DFT results

bilayer α-In2Se3 (tetrahedral sides facing away from each other) sliding from AbBcA BaCcB to AbBcA CbAaC stacking, at -2% biaxial strain, sites lettered from the bottom, anions in capitals
functional: DFT-LDA
remark: not checked against measurements; a layer's own planes slip at some shifts, so it may keep its form only by symmetry
lattice constant (fixed at the lone layer's with this strain): 3.902 Å
change in the electrostatic potential step (vacuum above minus below): -70.3 mV
switchable 2D polarization (half the magnitude of the change in the vertical dipole per area): 0.311 pC/m
peak interlayer shear stress: 364 MPa

4-layer WS2 with AbA CaC AbA BaB stacking, sites lettered from the bottom, anions in capitals
functional: rev-vdW-DF2
remark: not checked against measurements
lattice constant (fixed at the lone layer's): 3.170 Å
interlayer binding energy (per interface): 22.61 meV/Å²
electrostatic potential step (vacuum above minus below): -0.2 mV
out-of-plane 2D polarization (positive upward): -0.002 pC/m

stack of α-In2Se3-type In2S3 (fourfold side up), α-In2Se3-type In2S3 (fourfold side down) and α-In2Se3-type In2S3 (fourfold side down) (bottom to top) in AcBbA BaAcB AbBcA stacking, sites lettered from the bottom, anions in capitals
functional: r2SCAN+rVV10
remark: not checked against measurements
lattice constant (fixed at the lone layer's): 3.868 Å
magnitude of the electrostatic potential step across a lone α-In2Se3-type In2S3 layer on this lattice: 1.64 V

parallel bilayer of GaSe-type AlS on H-MoTe2 sliding from AbA BccB to AbA CaaC stacking, sites lettered from the bottom, anions in capitals, strained to a common lattice
functional: DFT-LDA
remark: not checked against measurements
lattice constant: 3.489 Å
change in the electrostatic potential step (vacuum above minus below): -15.0 mV
switchable 2D polarization (half the magnitude of the change in the vertical dipole per area): 0.066 pC/m
sliding barrier (out of AbA BccB stacking): 20.85 meV per unit cell
sliding barrier per area (out of AbA BccB stacking): 1.979 meV/Å²
sliding barrier (out of AbA CaaC stacking): 8.96 meV per unit cell

a 5-layer stack of MoS2 in AbA BcB AbA BcB CbC stacking, sites lettered from the bottom, anions in capitals
functional: r2SCAN+rVV10
lattice constant (fixed at the lone layer's): 3.171 Å

a 4-layer stack of WSi2N4 in AbBcBbA BcCaCcB AbBcBbA BcCaCcB stacking, sites lettered from the bottom, anions in capitals
functional: DFT-LDA
remark: not checked against measurements
lattice constant (fixed at the lone layer's): 2.885 Å
electrostatic potential step (vacuum above minus below): 139.7 mV
out-of-plane 2D polarization (positive upward): 1.237 pC/m

a 6-layer stack of WSe2 in AbA BcB CaC AbA BcB CaC stacking, sites lettered from the bottom, anions in capitals
functional: optB86b-vdW
remark: not checked against measurements
lattice constant (fixed at the lone layer's): 3.297 Å
interlayer binding energy (per interface): 24.85 meV/Å²
electrostatic potential step (vacuum above minus below): -253.8 mV
out-of-plane 2D polarization (positive upward): -2.247 pC/m

3-layer stack of BN in Ab Bc Cb stacking, sites lettered from the bottom, anions in capitals
functional: optB86b-vdW
remark: not checked against measurements
lattice constant (fixed at the lone layer's): 2.510 Å
interlayer binding energy (per interface): 24.86 meV/Å²
electrostatic potential step (vacuum above minus below): 143.1 mV
out-of-plane 2D polarization (positive upward): 1.267 pC/m

parallel InSe homobilayer undergoing a sliding-induced stacking transition from AbbA BccB to AbbA CaaC, under a vertical pressure of 2 GPa, sites lettered from the bottom, anions in capitals
functional: DFT-LDA
remark: not checked against measurements
lattice constant (fixed at the lone layer's): 3.951 Å
change in the electrostatic potential step (vacuum above minus below): 42.4 mV
switchable 2D polarization (half the magnitude of the change in the vertical dipole per area): 0.188 pC/m
sliding barrier: 46.13 meV per unit cell
sliding barrier per area: 3.412 meV/Å²
peak interlayer shear stress: 750 MPa

bilayer PtS2 in antiparallel alignment as it slides from the AbC AcB to the AbC BaC configuration, at -2% biaxial strain, sites lettered from the bottom, anions in capitals
functional: optB86b-vdW
remark: not checked against measurements
lattice constant (fixed at the lone layer's with this strain): 3.473 Å
change in the electrostatic potential step (vacuum above minus below): -194.7 mV
switchable 2D polarization (half the magnitude of the change in the vertical dipole per area): 0.862 pC/m
2D elastic constant C11 of one layer: 90.0 N/m
2D elastic constant C12 of one layer: 29.3 N/m

bilayer SnS2 in antiparallel alignment as it slides from the AbC AcB to the AbC BaC configuration, under a vertical pressure of 4 GPa, sites lettered from the bottom, anions in capitals
functional: rev-vdW-DF2
remark: not checked against measurements
lattice constant (fixed at the lone layer's): 3.676 Å
change in the electrostatic potential step (vacuum above minus below): -122.5 mV
switchable 2D polarization (half the magnitude of the change in the vertical dipole per area): 0.542 pC/m
2D elastic constant C11 of one layer: 72.2 N/m
2D elastic constant C12 of one layer: 17.1 N/m

an antiparallel bilayer of SnS2 on GaSe sliding from AbbA BaC to AbbA CbA stacking, sites lettered from the bottom, anions in capitals, strained to a common lattice
functional: rev-vdW-DF2
remark: not checked against measurements
lattice constant: 3.729 Å
change in the electrostatic potential step (vacuum above minus below): -0.8 mV
switchable 2D polarization (half the magnitude of the change in the vertical dipole per area): 0.004 pC/m

bilayer HfSe2 in antiparallel alignment as it slides from the AbC AcB to the AbC BaC configuration, under a vertical pressure of 4 GPa, sites lettered from the bottom, anions in capitals
functional: rev-vdW-DF2
remark: not checked against measurements
lattice constant (fixed at the lone layer's): 3.734 Å
change in the electrostatic potential step (vacuum above minus below): -207.7 mV
switchable 2D polarization (half the magnitude of the change in the vertical dipole per area): 0.920 pC/m
2D elastic constant C11 of one layer: 72.4 N/m
2D elastic constant C12 of one layer: 13.2 N/m

multilayer MoSe2 (N = 4) with an AbA–CaC–AcA–CbC stacking arrangement, sites lettered from the bottom, anions in capitals
functional: optB86b-vdW
remark: not checked against measurements
lattice constant (fixed at the lone layer's): 3.291 Å
interlayer binding energy (per interface): 25.09 meV/Å²
electrostatic potential step (vacuum above minus below): 0.0 mV
out-of-plane 2D polarization (positive upward): 0.000 pC/m

0°-aligned SnS2-on-ZrS2 heterobilayer shifting laterally from AbC AbC to AbC BcA registry, sites lettered from the bottom, anions in capitals, strained to a common lattice
functional: DFT-LDA
remark: not checked against measurements
lattice constant: 3.613 Å
change in the electrostatic potential step (vacuum above minus below): -47.3 mV
switchable 2D polarization (half the magnitude of the change in the vertical dipole per area): 0.209 pC/m
sliding barrier (out of AbC AbC stacking): 30.89 meV per unit cell
sliding barrier per area (out of AbC AbC stacking): 2.732 meV/Å²
sliding barrier (out of AbC BcA stacking): 4.09 meV per unit cell

single-layer MoSe2 on CaC sites between a lower WSe2 layer on AbA sites and an upper WSe2 layer on AcA sites, sites lettered from the bottom, anions in capitals, strained to a common lattice
functional: DFT-LDA
remark: not checked against measurements
lattice constant: 3.250 Å
electrostatic potential step (vacuum above minus below): 67.0 mV
out-of-plane 2D polarization (positive upward): 0.593 pC/m

bilayer HfS2 in antiparallel alignment as it slides from the AbC AcB to the AbC BaC configuration, sites lettered from the bottom, anions in capitals
functional: DFT-LDA
remark: not checked against measurements
lattice constant (fixed at the lone layer's): 3.564 Å
change in the electrostatic potential step (vacuum above minus below): -140.7 mV
switchable 2D polarization (half the magnitude of the change in the vertical dipole per area): 0.623 pC/m
sliding barrier: 10.53 meV per unit cell
sliding barrier per area: 0.957 meV/Å²
peak interlayer shear stress: 236 MPa

bilayer of MoSSe (S-Mo-Se from the bottom) on MoSe2 sliding from AbA BaB to AbA CbC stacking, sites lettered from the bottom, anions in capitals, strained to a common lattice
functional: r2SCAN+rVV10
remark: not checked against measurements
lattice constant: 3.267 Å
biaxial strain of the MoSe2 layer: -1.06 %
biaxial strain of the MoSSe (S-Mo-Se from the bottom) layer: 0.98 %
magnitude of the electrostatic potential step across a lone MoSSe layer on this lattice: 0.733 V
change in the electrostatic potential step (vacuum above minus below): -17.2 mV
switchable 2D polarization (half the magnitude of the change in the vertical dipole per area): 0.076 pC/m

bilayer of WSSe (Se-W-S from the bottom) on MoSSe (S-Mo-Se from the bottom) sliding from AbA BaB to AbA CbC stacking, sites lettered from the bottom, anions in capitals, strained to a common lattice
functional: DFT-LDA
remark: not checked against measurements
lattice constant: 3.186 Å
change in the electrostatic potential step (vacuum above minus below): -7.8 mV
switchable 2D polarization (half the magnitude of the change in the vertical dipole per area): 0.035 pC/m
sliding barrier (out of AbA BaB stacking): 41.85 meV per unit cell
sliding barrier per area (out of AbA BaB stacking): 4.760 meV/Å²
sliding barrier (out of AbA CbC stacking): 0.75 meV per unit cell

stack of MoS2, MoS2 and WS2 (bottom to top) in AbA BcB CaC stacking, sites lettered from the bottom, anions in capitals, strained to a common lattice
functional: r2SCAN+rVV10
remark: not checked against measurements
lattice constant: 3.172 Å
biaxial strain of the MoS2 layer: 0.02 %
biaxial strain of the WS2 layer: -0.04 %
interlayer binding energy (per interface): 21.94 meV/Å²
electrostatic potential step (vacuum above minus below): -77.5 mV
out-of-plane 2D polarization (positive upward): -0.686 pC/m

3-layer stack of GaSe in AbbA BaaB AbbA stacking, sites lettered from the bottom, anions in capitals
functional: rev-vdW-DF2
remark: not checked against measurements
lattice constant (fixed at the lone layer's): 3.783 Å
interlayer binding energy (per interface): 15.47 meV/Å²
electrostatic potential step (vacuum above minus below): 0.0 mV
out-of-plane 2D polarization (positive upward): 0.000 pC/m

antiparallel bilayer of HfSe2 on GaSe sliding from AbbA BaC to AbbA CbA stacking, sites lettered from the bottom, anions in capitals, strained to a common lattice
functional: rev-vdW-DF2
remark: not checked against measurements
lattice constant: 3.759 Å
change in the electrostatic potential step (vacuum above minus below): -37.5 mV
switchable 2D polarization (half the magnitude of the change in the vertical dipole per area): 0.166 pC/m